Calculations on CdTe$_2$Zn [I$\bar{4}$2d, no. 122] with HSE06 (remark: doubtful: it includes the strain energy of another functional's geometry) yield a relative energy vs. the R3m polymorph of -14.18 meV/atom.